Q: What does WC give for HfVMn (space group Imma) (-2% uniaxial strain along [001])?
A: The N(E) within ~0.2 eV of EF is 0.699 states/eV per atom, the strain energy is 2.990 meV per atom and the uniaxial stress σ (positive in tension) is -2.954 GPa.

Q: What does optB88-vdW give for TaHfC2 (space group R-3m)?
A: The N(E) within ~0.2 eV of EF is 0.278 states/eV per atom and the average Fermi velocity is 7.498 10⁵ m/s.

Q: What does DFT (PBE) give for AuBiOSe (space group R3m)?
A: The N(E) within ~0.2 eV of EF is 0.212 states/eV per atom and the average Fermi velocity is 3.426 10⁵ m/s.

Q: What does DFT-LDA give for TaMo2B6 (space group P6/mmm)?
A: The N(E) within ~0.2 eV of EF is 0.486 states/eV per atom.

Task: estimate the vdW-DF-C09 result for Pt3Ni3As2 (space group P-4m2).
Answer: N(E) within ~0.2 eV of EF 1.155 states/eV per atom

Task: estimate the DFT-LDA result for MoWSi4 (space group C2/m) ([001], [010] shear strain component = +1.5%).
Answer: N(E) within ~0.2 eV of EF 0.085 states/eV per atom, strain energy 1.985 meV per atom and shear stress 3.195 GPa

Task: estimate the WC result for VMoS4 (space group P-6m2).
Answer: N(E) within ~0.2 eV of EF 0.391 states/eV per atom, spin polarisation of the electronic states near the Fermi level -27.38 % and maximum local spin moment 0.538 μ_B

Task: estimate the DFT (PBE) result for ZrWMo2N4 (space group P-3m1) (-1.2% biaxial strain in the (0001) plane).
Answer: N(E) within ~0.2 eV of EF 0.377 states/eV per atom, strain energy 6.491 meV per atom and ⟨σ∥⟩ (tension positive) -7.843 GPa

Q: What does DFT (PBEsol) give for PbBi5 (space group P-62m) (remark: doubtful)?
A: The N(E) within ~0.2 eV of EF is 0.560 states/eV per atom.

Task: estimate the vdW-DF-C09 result for NiPtCo2 (space group Cmmm) (-2.25% strain along [001], no Poisson relaxation).
Answer: N(E) within ~0.2 eV of EF 1.078 states/eV per atom, average Fermi velocity 3.323 10⁵ m/s, spin polarisation of the electronic states near the Fermi level -63.33 % and maximum local spin moment 1.600 μ_B

Q: What does rSCAN give for EuAgBi (space group P63/mmc) (+2% biaxial strain in the (0001) plane) (remark: doubtful)?
A: The N(E) within ~0.2 eV of EF is 0.568 states/eV per atom and the spin polarisation of the electronic states near the Fermi level is 90.76 %.

Task: estimate the RPBE result for a sheet of NdLaBr4 (+6% biaxial strain in its plane) (remark: doubtful).
Answer: N(E) within ~0.2 eV of EF 0.269 states/eV per atom and spin polarisation of the electronic states near the Fermi level 54.96 %

Task: estimate the PW91 result for a sheet of NbSnS4.
Answer: N(E) within ~0.2 eV of EF 0.454 states/eV per atom

Q: What does DFT (PBE) give for ZrHfN2 (space group C2/m) (-1.2% axial strain in the [010] direction)?
A: The N(E) within ~0.2 eV of EF is 0.312 states/eV per atom, the strain energy is 1.831 meV per atom and the uniaxial stress σ (positive in tension) is -4.222 GPa.

Q: What does BLYP give for ZrSi3C2Ge2 (space group R3m) (pressure: 8 GPa)?
A: The N(E) within ~0.2 eV of EF is 0.354 states/eV per atom.

Task: estimate the DFT (PBE) result for CuO (space group P42/mmc).
Answer: N(E) within ~0.2 eV of EF 0.549 states/eV per atom and average Fermi velocity 3.020 10⁵ m/s

Q: What does rev-vdW-DF2 give for ScInPI (space group P4mm) (pressure: 4.5 GPa)?
A: The N(E) within ~0.2 eV of EF is 0.355 states/eV per atom and the average Fermi velocity is 4.215 10⁵ m/s.

Task: estimate the DFT (PBEsol) result for MoHf4N5 (space group R-3m).
Answer: N(E) within ~0.2 eV of EF 0.390 states/eV per atom

Task: estimate the DFT (PBE) result for Hf3CN2 (space group Immm).
Answer: N(E) within ~0.2 eV of EF 0.260 states/eV per atom, polarization-averaged intraband plasma energy 7.107 eV and directionally averaged resistivity–mean free path product 9.484 10⁻¹⁶ Ω m²

Q: What does DFT (PBEsol) give for MoHfTi2C4 (space group P2/m) (+1.2% axial strain in the [001] direction)?
A: The N(E) within ~0.2 eV of EF is 0.388 states/eV per atom.

Task: estimate the PBE+D3(BJ) result for AlIn2Pd3I2 (space group I-4m2).
Answer: N(E) within ~0.2 eV of EF 0.272 states/eV per atom

Task: estimate the r2SCAN meta-GGA result for MoTiN2 (space group R-3m).
Answer: N(E) within ~0.2 eV of EF 0.527 states/eV per atom and average Fermi velocity 5.424 10⁵ m/s

Q: What does vdW-DF-C09 give for VP2 (space group C2/m) (remark: doubtful)?
A: The N(E) within ~0.2 eV of EF is 0.156 states/eV per atom.

Task: estimate the DFT (PBEsol) result for VCrP2 (space group P-3m1).
Answer: N(E) within ~0.2 eV of EF 0.475 states/eV per atom and average Fermi velocity 3.081 10⁵ m/s

Task: estimate the r2SCAN meta-GGA result for Cr3GaO (space group Pm-3m) (at 15 GPa).
Answer: N(E) within ~0.2 eV of EF 0.711 states/eV per atom

Task: estimate the DFT (PBE) result for ZrTi2VN4 (space group P2/m) (biaxial ε∥ = +1%, (010) plane).
Answer: N(E) within ~0.2 eV of EF 0.398 states/eV per atom, spin polarisation of the electronic states near the Fermi level -6.13 % and maximum local spin moment 1.383 μ_B

Q: What does AM05 give for Ga2MgLiGe2 (space group P3m1) ([0001], [1-100] shear strain component = +4.5%)?
A: The N(E) within ~0.2 eV of EF is 0.292 states/eV per atom, the strain energy is 3.304 meV per atom and the shear stress is 1.302 GPa.

Task: estimate the TPSS result for B2NSb (space group R3m).
Answer: N(E) within ~0.2 eV of EF 0.199 states/eV per atom and average Fermi velocity 4.588 10⁵ m/s

Q: What does WC give for Ru2GeSi (space group Pmn21)?
A: The N(E) within ~0.2 eV of EF is 0.754 states/eV per atom.

Task: estimate the RPBE result for Sc3HfN4 (space group Pm-3m) (+3% axial strain in the [001] direction).
Answer: N(E) within ~0.2 eV of EF 0.153 states/eV per atom, strain energy 10.11 meV per atom and uniaxial stress σ (positive in tension) 9.027 GPa

Task: estimate the DFT-LDA result for Cu2La (space group P6/mmm).
Answer: N(E) within ~0.2 eV of EF 0.590 states/eV per atom and average Fermi velocity 5.549 10⁵ m/s

Q: What does r2SCAN meta-GGA give for InAlV6 (space group Pm-3)?
A: The N(E) within ~0.2 eV of EF is 1.090 states/eV per atom, the spin polarisation of the electronic states near the Fermi level is -51.28 % and the maximum local spin moment is 0.533 μ_B.